Compound & Symmetry & System & Method & Total magnetic moment per atom [μB per atom] \\
\hline
Rb2MnF4 & I4/mmm & - & HISS & 0.00 \\
Ni$_4$Au intermetallic & R$\bar{3}$m, no. 166 & - & r²SCAN & 0.60 \\
alpha-O & - & P = 4.5 GPa & LDA & 1.00 \\
L12 Mn3Pt & Pm-3m & -1.2% uniaxial strain along [110] & LAK & 3.05 \\